Calculated properties

## Cu2ZnSiSe2S2 in C2
r2SCAN results
high-frequency relative permittivity: 7.52

## CdHgTe2 in No. 160
HSEsol results
high-frequency relative permittivity: 9.62
lowest Γ-point optical vibrational wavenumber: 26 cm^-1
maximum phonon frequency ω_max at Γ (with NAC): 160 cm^-1